## tetragonal rutile SnO₂, nitrogen dopant on an oxygen site, charge +1, spin 1, about Cs symmetry, nucleus: Sn with 5 O at 1.97 to 2.07 Å and 1 N at 2.14 Å, 2.14 Å from the atom with the most spin
DFT-HSE06 results
remark: this charge is never the stable one; the isotropic part lacks core polarization
principal ¹¹⁹Sn hyperfine value (smallest in size): 204 MHz
principal ¹¹⁹Sn hyperfine value (middle in size): 205 MHz
principal ¹¹⁹Sn hyperfine value (largest in size): 213 MHz